Computed values

crystal & method & net change in energy since the start [eV] \\
\hline
Si: silicon with 1 B and 1 F added, and 3 Si removed, in charge state −1, structure 28bc4c & PBEsol & -0.47 \\
SiC: 4H-SiC with 3 C and 1 O added, and 2 Si removed, structure a258b6 & PBEsol & -1.38 \\
Al2O3: α-Al2O3 with 2 C, 1 O and 1 Si added, and 3 Al removed, in charge state +1, structure 1e4a0c & DFT (r2SCAN) & -0.43 \\
GaN: GaN with 1 Al and 2 H added, and 1 Ga removed, in charge state +2, structure e9ca60 & PBEsol & -0.25 \\
SiO2: α-quartz with 1 N and 2 H added, and 1 O removed, structure f7ede6 & PBEsol & -0.48 \\
ZrO2: monoclinic ZrO2 with 2 Al and 1 Cl added, and 2 Zr removed, in charge state −1, structure f5b8b3 & PBEsol & -0.47 \\
Ge: germanium with 1 As added and 2 Ge removed, in charge state +1, structure b32625 & PBEsol & 0.00 \\
HfO2: monoclinic HfO2 with 1 Al and 1 N added, and 1 Hf and 2 O removed, in charge state −2, structure 90aa50 & PBEsol & -0.07 \\
MgO: MgO with 1 B, 1 C and 1 H added, and 1 O removed, in charge state +2, structure c56a12 & DFT (r2SCAN) & -2.21 \\